{"formula": "wurtzite ZnS(11-20) surface", "sg": "P63mc", "case": "3.8 Å thick layer", "xc": "DFT-PBEsol", "electron affinity [eV]": 3.13, "measured": "ZnS (phase not stated): electron affinity 3.9 eV (300 K)"}
{"formula": "Li3Sb(1 1 1) surface", "sg": "Pm-3m", "case": "9.5 Å thick layer", "xc": "DFT (LDA)", "work function [eV]": 4.06}
{"formula": "MgZnSe2", "case": "(11-20) film, about 8 Å thick ({110} on the underlying cubic axes)", "xc": "HSE06+D3(BJ)-ATM", "ionization energy [eV]": 6.61}
{"formula": "Na3N(11-20) surface", "sg": "P6/mmm", "case": "8.9 Å thick layer", "xc": "RPBE+D3", "density of states within about 0.2 eV of the Fermi level [states/eV per atom]": 0.351}
{"formula": "TiNbSi4", "sg": "Amm2", "case": "neutral Si vacancy (site 1 of 4), 30-atom cell, from the pure elements", "xc": "rev-vdW-DF2", "remark": "doubtful: it includes the strain energy of another functional's geometry", "formation energy [eV]": -0.32}
{"formula": "Mg6SeTe5(10-10) surface", "sg": "P-3m1", "case": "3.6 Å thick layer", "xc": "DFT-PBEsol", "surface energy [J/m²]": 0.52}
{"formula": "Pb4TeSe3", "sg": "Pm-3m", "case": "neutral hydrogen in an interstitial position, 32-atom simulation cell", "xc": "DFT-PBEsol", "largest shift of a host atom [Å]": 0.338}
{"formula": "CuO(1 0 1) surface", "sg": "P42/mmc", "case": "7.6 Å thick layer", "xc": "BLYP+U", "theoretical band gap [eV]": 0.00}
{"formula": "HfSnS2Se2", "sg": "P3m1", "xc": "DFT-HSE06", "theoretical widest gap near the Fermi level [eV]": 1.277, "theoretical gap between filled and empty levels [eV]": 1.277}
{"formula": "InGa4As4Sb", "sg": "R3m", "xc": "DFT-PBEsol", "remark": "without LO-TO splitting", "highest zone-center phonon [cm⁻¹]": 256}
{"formula": "Janus PtSSe", "sg": "P3m1", "case": "sheet, 1 layer", "xc": "DFT-r2SCAN", "remark": "doubtful", "ionization energy [eV]": 6.64}
{"formula": "Rb4FeSbCl12", "sg": "P4/mmm", "xc": "DFT-PBE", "density of states within about 0.4 eV of the Fermi level [states/eV per atom]": 0.202, "spin polarisation near the Fermi level [%]": 34.88, "largest spin moment on one atom [μB]": 3.879}